Calculated properties

crystal, system, functional, remark, "core-level C 1s binding energy (from the vacuum level of the adsorbate-free surface, calibrated to one measured line) [eV]"
α-cristobalite SiO2(101) with 2.4 OSiMe3 and 2.4 OH per nm², "surface C atom (bonded to 3 H, and to C of the adsorbate; 1.1 Å below the adsorbate-free surface's top heavy atom) beside reacted EtCOOH (turned into C4H9O2 (with CH3 from the slab, on Si)), coverage 0.61 per nm²", r2SCAN ΔSCF on r2SCAN+rVV10 geometries, "its lab check passed, but had no case like this; one of several forms of this termination; other products may be lower", 289.34